{"formula": "monoclinic CoRuAg3Cu3", "sg": "P2/m, #10", "xc": "vdW-DF2", "remark": "doubtful: it includes the strain energy of another functional's geometry", "energy of mixing from Co2Ag3Cu3 and Ru2Ag3Cu3 in the R-3m structure [meV/atom]": 0.850}